With r2SCAN, we obtain for an O atom (bonded to 1 Ga and 2 Zn; to 2 Ga and 2 Zn without the defect; 3.20 Å from the defect) at interstitial H (charge -1; as H on metal; nearest metals Zn at 1.6 Å, Ga at 2.4 Å, Ga at 2.6 Å, Zn at 3.3 Å and Zn at 3.4 Å) in non-crystalline InGaZnO$_4$ formed by cooling at 270 kelvin per picosecond (remark: not checked against measurements; a learned potential made the glass; usually not the lowest form at this charge; includes a lasting rearrangement of the glass; without the cell's charged background, about 0.2 eV higher per unit of positive charge; with the core hole its sign may differ) an initial-state O 1s binding energy relative to the average for oxygen in the defect-free film of -0.28 eV and an O 1s BE shift (initial state only, same atom, defective minus pristine) of -0.72 eV.